Computed values

- ZrTaC2 (zirconium tantalum carbide) (#12), (010) face, 4.8 Å film: DFT (PBEsol) average distance from each atom to its closest neighbor 2.179 Å, distance between the top and bottom atomic planes of the slab 3.353 Å, min. internuclear distance 2.115 Å